First-principles data

We ran LAK on zinc-blende GaSb (F-43m) (-0.75% biaxial strain in the (110) plane) and found that its cell volume per atom is 30 Å3/atom. We ran GLLB-SC on pyrite FeS2 (Pa-3) (at 20 GPa) and found that its CBM effective mass is 0.38 m₀. When AgAl (P63/mmc) is calculated with PBEsol, the bulk resistivity × MFP, directional mean is 9.923 10⁻¹⁶ Ω m², the basal-plane ρλ is 9.424 10⁻¹⁶ Ω m², the ρ$_{0}$ × λ (∥ c) is 11.10 10⁻¹⁶ Ω m², the polycrystalline Poisson's ratio ν (Hill average) is 0.365, the isotropic aggregate V$_{P}$ is 4.600 km/s and the polycrystalline transverse sound velocity is 2.118 km/s. When InPdAu (F$\bar{4}$3m, no. 216) is calculated with PBE, the mean density of states in a window of roughly ±0.2 eV centred on E$_{F}$ is 0.433 states/eV per atom and the average Fermi velocity is 9.680 10⁵ m/s.